First-principles data

Calculations on Ta₉O₂₁(AsO₄) (I4̄, tetragonal) with r²SCAN + SOC yield an E_g (r2SCAN+SOC) of 3.29 eV.
With r2SCAN meta-GGA, we obtain for Ti₂Pt₂GaBi (I4̄2d, tetragonal) a gallium 4p occupation number per atom of 2.6, a VBM-referenced center of mass of the occupied Ga 4p partial DOS of -2.50 eV, a bismuth 6s occupation number per atom of 1.7, a VBM-referenced center of mass of the occupied Bi 6s partial DOS of -11.64 eV, a bismuth 6p occupation number per atom of 3.6 and a VBM-referenced center of mass of the occupied Bi 6p partial DOS of -3.51 eV.
With r2SCAN meta-GGA, we obtain for barium superoxide (C2, monoclinic) a smallest oxygen–oxygen separation d_min of 1.32 angstrom and a minimum Ba–O interatomic distance of 2.78 angstrom.
With r2SCAN meta-GGA, we obtain for Sr₄GdBiO₈ (P2/m, monoclinic) a mean local plus induced spin moment per Gd atom of 7 Bohr magnetons.
With HSE06 hybrid DFT, we obtain for Tl₅I₄Br (Immm, orthorhombic) a calculated band gap of 2.6 eV.
With r2SCAN meta-GGA, we obtain for Gd₃ZnO (Pm3̄m, cubic) a ⟨V_Bader⟩(Gd) of 21.4 Å^3, a ⟨V_Bader⟩(Zn) of 33.1 Å^3 and a ⟨V_Bader⟩(O) of 11.7 Å^3.
With r2SCAN meta-GGA, we obtain for VMnAs₂ (Pnnm, orthorhombic) a free-carrier plasma frequency of 3.08 eV, an rms Fermi velocity ⟨v_F²⟩^(1/2) of 3.78 ×10⁵ m/s, a resistivity–mean free path product (ρλ) of 21.7 ×10⁻¹⁶ Ω m², a minimum plasma frequency of 2.87 eV, a maximum Drude plasma frequency of 3.46 eV and a product of resistivity and electron mean free path along the most favourable axis of 16.8 ×10⁻¹⁶ Ω m².
With r²SCAN + SOC, we obtain for BaAg₂SiO₄ (I4̄2m, tetragonal) an E_g (r2SCAN+SOC) of 1.06 eV.
With r2SCAN meta-GGA, we obtain for TiVMnCo (P4mm, tetragonal) a ρλ figure of merit along the worst transport axis of 13.2 ×10⁻¹⁶ Ω m² and a transport spin polarisation of 36 %.
With r2SCAN meta-GGA, we obtain for SrRhCuIn (R3m, rhombohedral) an ε_2 at 3 eV excluding the intraband (Drude) term of 6.5 and an ε_2 at 5 eV excluding the intraband (Drude) term of 3.9.
Calculations on Tl₃Cr₂USe₆ (C2/m, monoclinic) with r²SCAN+rVV10 yield a magnetization of 0.35 T and a spin polarization ratio at the Fermi level of 100 %.
With r²SCAN+U, we obtain for BaZnCo₂F₈ (P1̄, triclinic) an atomic volume of 14 A^3/atom.